Simulation summary

TaTi3CN3 in P-6m2 / SevenNet-0 (machine-learned potential) (remark: without LO-TO splitting) / highest optical phonon frequency at Γ 540 cm⁻¹